Computed values

[r²SCAN+U] CrP4O11 [P21/c, No. 14]: nearest neighbours (P–O) = 1.45 Å, nearest neighbours (Cr–O) = 2.03 Å